Calculated properties

| formula | functional | nearest Co neighbor distance in the transition-state geometry of the most favorable hop [Å] | elevation above the unadsorbed surface's outermost atom at the activated state of the easiest hop [Å] | atoms-in-molecules (AIM) charge at the saddle point of the minimum-barrier hop [e] | absolute value of the Hirshfeld-projected spin moment on the adatom, easiest-hop TS [μ_B] |
|---|---|---|---|---|---|
| Pt adatom on Co(0001) | RPBE | 2.40 | 1.95 | -0.50 | 0.57 |